DFT results

HISS gives a sheet of InGaSTe [R3m] (1 layer) a CBM effective mass of 0.20 m_0.